Simulation summary

When a vacant Al site in α-Al2O3 (R-3c) (charge -1, spin 1, about C1 symmetry, nucleus: Al with 6 O at 1.83 to 1.99 Å, 1.93 Å from the atom with the most spin) is calculated with DD-PBE0 on HSE06 geometries, the aluminum-27 nuclear quadrupole coupling eQV_zz/h is 3.08 MHz and the site spin magnetisation (Voronoi-cell integration) is -0.007 electrons.
When a pair made of an Al substitutional and interstitial Ni in diamond cubic Si (charge 0, spin 1/2, about Cs symmetry, nucleus: Al with 1 Ni at 2.36 Å and 4 Si at 2.39 to 2.56 Å, part of the defect, 2.36 Å from the atom with the most spin) is calculated with PBEsol on HSE06 geometries, the aluminum-27 nuclear quadrupole coupling eQV_zz/h is 11.8 MHz and the site spin magnetisation (Voronoi-cell integration) is 0.079 electrons.